Within BLYP, Ti4Co in I4/m is found to have a calculated energy gap of 0.0 eV.
ordered Mo0.25W0.75O3 in Cm was studied in mBJ, where its calculated energy gap equals 2.1 eV.